When the second transition state for cleavage of the Ti–O bond in the TiO2 cluster model TiF3-OTi(OH)3 by HF2⁻ in water (3 further explicit waters, etchant at 1 mol/L, a path on which the metal first binds the new group; at this point: Ti-F forms and H transfer) is calculated with ωB97M-V/SMD//B3LYP-D4, the Ti–O(leaving group) Wiberg bond index is 1.1.